First-principles data

When CH$_2$C(O)CCHC* → CHC(O)CCHC* + H* on Ir(100) is calculated with harmonic transition-state theory on optB88-vdW//rev-vdW-DF2 (remark: the same calculation in rev-vdW-DF2 missed its lab check on barriers), the base-10 logarithm of the forward reaction rate constant in s⁻¹ at 200 °C is 10.7, the base-10 logarithm of the forward reaction rate constant in s⁻¹ at 300 °C is 11.3, the base-10 logarithm of the forward reaction rate constant in s⁻¹ at 400 °C is 11.7 and the log10 of the reverse rate constant in s⁻¹ at 300 °C, per site at unit coverages is 6.4.

When a Zn atom (bonded to 4 O at 1.93 to 2.04 Å) in a-InGaZnO (In:Ga:Zn = 1:1:2) (defect-free, quenched sample 7) is calculated with HSE06 on r2SCAN geometries (remark: such values missed their lab check; a learned potential made the glass), the ⁶⁷Zn quadrupole coupling constant (C_Q) is -10.0 MHz.